Calculated properties

PET-MAD-S 1.6 (machine-learned potential) predicts that V4GaAlN2 [P-6m2] has a lowest optical phonon at the zone centre (negative if imaginary) of 112.2 cm⁻¹.